Q: What does MACE-MPA-0 (machine-learned potential) give for a Zn-on-Cu substitution (Zn_Cu) in TiCu3 (No. 194) (1 of 18 replaced)?
A: The energy of substitution is -0.18 eV.